According to SCAN0, SeS (selenium monosulfide) [P1, No. 1] has a calculated largest energy gap near the Fermi level of 2.740 eV and a calculated HOMO-LUMO energy gap ΔEHL of 2.740 eV.
At the HSE06 level, Si on the Zn site (SiZn) in ZnTe (zinc telluride) [P6₄22, No. 181] (16.7% Si-doped) shows a calculated largest energy gap near the Fermi level of 1.152 eV and a calculated HOMO-LUMO energy gap ΔEHL of 1.152 eV. Measurements on undoped ZnTe (zincblende, F-43m) find a band gap of 2.3 eV.